Simulation summary

- surface reaction CHCHCCH(O)CH2CH2CCH(ads) + O(ads) → CHCHCCH(O)CH2CH2CC(ads) + OH(ads) on Rh(100): optB88-vdW//rev-vdW-DF2 (remark: the same calculation in rev-vdW-DF2 missed its lab check) activation energy E_a (reference: reactants adsorbed separately) 1.25 eV
- the reaction Ir(CH2CHCH2)(CO)3* + H* → Ir(CO)3* + CH3CHCH2* on Ir(100): optB88-vdW//rev-vdW-DF2 (remark: the same calculation in rev-vdW-DF2 missed its lab check; only an estimate, as no saddle converged) activation energy E_a (reference: reactants adsorbed separately) 0.84 eV
- reaction Ru(PhEt)(chd)* + O* → Ru(PhEt)* + cyclo[CH(O)CH2CH2CHCHCH]* on Ru(10-15), PhEt: ethylbenzene, chd: 1,3-cyclohexadiene: r2SCAN+rVV10//rev-vdW-DF2 (remark: the same calculation in rev-vdW-DF2 missed its lab check; a bond is so stretched that an adsorbate may be little more than its pieces; an adsorbate's ring lies on the surface, and has nearly left its metal; the saddle is only one stage's, and another may be higher; the barrier may be too low, as DFT didn't follow the whole path; the barrier may be far too high, as the path may not begin at the reactant's lowest pose; the path may not begin at the reactant's pose; DFT didn't follow the whole path; the saddle is mainly another motion than the bond's breaking) activation energy E_a (reference: reactants adsorbed separately) 2.95 eV